crystal  symmetry  method  result  expt.
V₄Au₂C₃  P3̄m1, #164  r2SCAN meta-GGA  density 10.25 g/cm³; energy above competing phases 44 meV/atom; cohesive energy 5.84 eV/atom; states at Fermi level 0.60 per eV per atom  -
CsHfZrTi4GaSi9Te2  Pmmm  r²SCAN+rVV10  density 5.71 g/cm³; energy above competing phases 54 meV/atom; cohesive energy 5.14 eV/atom; states at Fermi level 0.19 per eV per atom  -
Hf₂ZnGe₃Se  P4/nmm, #129  r2SCAN meta-GGA  density 9.62 g/cm³; energy above competing phases 7 meV/atom; cohesive energy 4.70 eV/atom; states at Fermi level 0.16 per eV per atom  -
Os₂SiS₃  P1̄, #2  r²SCAN+rVV10  density 8.92 g/cm³; energy above competing phases 97 meV/atom; cohesive energy 5.63 eV/atom  -
ThMgAl₄₄Si₁₄  P4/m, #83  r2SCAN meta-GGA  density 3.14 g/cm³; energy above competing phases 192 meV/atom; cohesive energy 3.70 eV/atom; states at Fermi level 0.38 per eV per atom  -
Zn₄Ga₂TaSbN₈  Pm, #6  r2SCAN meta-GGA  density 6.85 g/cm³; cohesive energy 4.17 eV/atom  -
Zr₂In₂Si₃Te  Pmmn, #59  r²SCAN+rVV10  density 6.18 g/cm³; energy above competing phases 26 meV/atom; cohesive energy 4.87 eV/atom; states at Fermi level 0.27 per eV per atom  -
gadolinium molybdate  P2₁3, #198  r2SCAN meta-GGA  density 3.40 g/cm³; energy above competing phases 26 meV/atom; cohesive energy 6.15 eV/atom  Gd2Mo3O12 (phase not stated): density 4.6 g/cm³
Rb₄Nb₁₂O₁₉  I4/mmm, #139  r2SCAN meta-GGA  density 6.04 g/cm³; energy above competing phases 20 meV/atom; cohesive energy 6.27 eV/atom; states at Fermi level 0.27 per eV per atom  -
Hf2BBi2  P-3m1  revTPSS  density 11.49 g/cm³; states at Fermi level 0.29 per eV per atom  -
Na3VO4  Imma  r2SCAN meta-GGA  density 2.51 g/cm³; energy above competing phases 39 meV/atom; cohesive energy 4.71 eV/atom  Na3VO4 (cubic): density 2.722 g/cm³
NaWO₃  P4/mbm, #127  r2SCAN meta-GGA  density 7.36 g/cm³; energy above competing phases 1 meV/atom; cohesive energy 5.81 eV/atom; states at Fermi level 0.20 per eV per atom  -
AgCuSb₂S₄  Pmc2₁, #26  r²SCAN+D4  density 5.16 g/cm³; energy above competing phases 12 meV/atom  -
Hf₂GeO₆  I4₁/a, #88  r2SCAN meta-GGA  density 9.11 g/cm³; energy above competing phases 22 meV/atom; cohesive energy 6.87 eV/atom  -
CoOsP  Pnma, #62  r2SCAN meta-GGA  density 12.02 g/cm³; cohesive energy 5.54 eV/atom; states at Fermi level 0.14 per eV per atom  -
YSiTe₃  R3̄, #148  r2SCAN meta-GGA  density 4.76 g/cm³; energy above competing phases 9 meV/atom; cohesive energy 4.04 eV/atom  -
AlIrBr₆  C2, #5  r²SCAN+rVV10  density 5.46 g/cm³; energy above competing phases -11 meV/atom; cohesive energy 3.33 eV/atom  -
CoTi₃TaO₁₀  C2/m, #12  r2SCAN meta-GGA  density 5.31 g/cm³; energy above competing phases 44 meV/atom; cohesive energy 6.57 eV/atom  -
LiLaYTaO₆  Pc, #7  r2SCAN meta-GGA  density 6.84 g/cm³; energy above competing phases 42 meV/atom; cohesive energy 6.86 eV/atom  -
double perovskite Ba₂ScNbO₆  Fm3̄m, #225  r2SCAN meta-GGA  density 6.04 g/cm³; energy above competing phases -88 meV/atom; cohesive energy 6.58 eV/atom  -
Tl₄TiRu₃O₁₄  R3̄m, #166  r2SCAN meta-GGA  density 8.63 g/cm³; cohesive energy 4.57 eV/atom; states at Fermi level 0.194 per eV per atom  -
Fe₆Au₂Si  I4/mmm, #139  r2SCAN meta-GGA  density 10.81 g/cm³; energy above competing phases 70 meV/atom; cohesive energy 4.43 eV/atom; states at Fermi level 0.38 per eV per atom  -
NaHg₂InS₄  I4̄2m, #121  r2SCAN meta-GGA  density 5.27 g/cm³; energy above competing phases 47 meV/atom; cohesive energy 2.64 eV/atom  -
Rh₂NbAl  P4/mmm, #123  r2SCAN meta-GGA  density 9.37 g/cm³; energy above competing phases -6 meV/atom; cohesive energy 6.06 eV/atom; states at Fermi level 0.51 per eV per atom  -
NdNi₂Si₂  I4/mmm, #139  r2SCAN meta-GGA  density 6.76 g/cm³; energy above competing phases -50 meV/atom; states at Fermi level 0.61 per eV per atom  -
BeAlZr₂Te₂  Amm2, #38  r²SCAN+rVV10  density 5.94 g/cm³; cohesive energy 4.78 eV/atom; states at Fermi level 0.409 per eV per atom  -
Zr₃As  Cmcm, #63  r2SCAN meta-GGA  density 6.90 g/cm³; energy above competing phases 25 meV/atom; cohesive energy 5.79 eV/atom; states at Fermi level 0.72 per eV per atom  -
Er2Pt9Ga3  C2/c  r2SCAN meta-GGA  density 16.50 g/cm³; energy above competing phases 9 meV/atom; states at Fermi level 0.35 per eV per atom  -
LuCoSi  P4/nmm  r2SCAN meta-GGA  density 8.94 g/cm³; energy above competing phases -22 meV/atom; cohesive energy 5.29 eV/atom; states at Fermi level 0.47 per eV per atom  -
La₂YO₄  R3̄m, #166  r2SCAN meta-GGA  density 6.42 g/cm³; cohesive energy 6.71 eV/atom; states at Fermi level 0.322 per eV per atom  -
Ge₂MoN₄  P6̄m2, #187  r2SCAN meta-GGA  density 6.08 g/cm³; energy above competing phases -49 meV/atom; cohesive energy 4.99 eV/atom  -
MgRu4Al7  C2  r2SCAN meta-GGA  density 6.10 g/cm³; energy above competing phases 68 meV/atom; cohesive energy 4.97 eV/atom; states at Fermi level 0.29 per eV per atom  -